Within r2SCAN meta-GGA, orthorhombic MgCd2Se2Te [Imm2, no. 44] is found to have a highest zone-center phonon frequency of the computed cell of 281.0 1/cm. Within r2SCAN meta-GGA, tetragonal Mo3WO12 [P4, no. 75] is found to have a highest zone-center phonon frequency of the computed cell of 1046 1/cm. cubic Cs2BaSrF6 [Fm-3m, no. 225] was studied in PET-MAD-S 1.6 (machine-learned potential), where its highest zone-center phonon frequency of the computed cell equals 430.3 1/cm. NaCl [P42/mnm] was studied in GGA-PBEsol, where its highest zone-center phonon frequency of the computed cell equals 211.5 1/cm. monoclinic As4SOSe4 [Cm, no. 8] was studied in rVV10, where its highest zone-center phonon frequency of the computed cell equals 575.4 1/cm. hexagonal Zr2Ag2AlGa [P-6m2, no. 187] was studied in SevenNet-l3i5 (machine-learned potential), where its highest zone-center phonon frequency of the computed cell equals 286.6 1/cm. Within MACE-MPA-0 (machine-learned potential), monoclinic BiSbTi4O11 [Cm, no. 8] is found to have a highest zone-center phonon frequency of the computed cell of 872.7 1/cm. Ga3BN4 [P-43m] was studied in PET-OMAD-S (machine-learned potential), where its highest zone-center phonon frequency of the computed cell equals 725.1 1/cm and its GaN–BN mixing energy (F-43m endmembers as reference) equals 192.6 meV/atom. Within GGA-PBEsol, monoclinic Cu2CoCrO4 [C2/m, no. 12] (ε_biax = -2.4% in the (001) plane) is found to have a highest zone-center phonon frequency of the computed cell of 716.9 1/cm, a maximum local spin moment of 2.254 Bohr magnetons and a mean biaxial stress (tension positive) of -6.350 GPa. orthorhombic CsK2Bi [Immm, no. 71] was studied in PET-MAD-S 1.6 (machine-learned potential) (remark: doubtful: the cells may differ in a second way, such as a distortion that only some of them made, so their differences needn't come from the stated change), where its highest zone-center phonon frequency of the computed cell equals 127.1 1/cm. trigonal Ac2SeSTe [P3m1, no. 156] was studied in GGA-PBEsol, where its highest zone-center phonon frequency of the computed cell equals 234.7 1/cm and its Ac2S2Te–Ac2Se2Te mixing energy (P-3m1 endmembers as reference) equals 13.88 meV/atom. Within PET-OMat-S+D3(BJ) (machine-learned potential), triclinic InGaSe2I2 [P1, no. 1] is found to have a highest zone-center phonon frequency of the computed cell of 251.6 1/cm and a GaSeI–InSeI mixing energy (C2/m endmembers as reference) of 10.61 meV/atom. Within rVV10, hexagonal MoW3Te8 [P-6m2, no. 187] is found to have a highest zone-center phonon frequency of the computed cell of 258.3 1/cm and a MoTe2–WTe2 mixing energy (P-6m2 endmembers as reference) of -1.034 meV/atom. LaCN2I [P21/m] was studied in r2SCAN meta-GGA, where its highest zone-center phonon frequency of the computed cell equals 2017 1/cm. Within PET-OMat-S (machine-learned potential), Pd5Co [P4/mmm] (on the lattice of Rh5Co) is found to have a highest zone-center phonon frequency of the computed cell of 279.1 1/cm. Within HSE06 hybrid DFT, LaLu3S4TeSe [P1] is found to have a highest zone-center phonon frequency of the computed cell of 328.1 1/cm and a Lu4S4TeSe–La4S4TeSe mixing energy (C2/m endmembers as reference) of 19.74 meV/atom.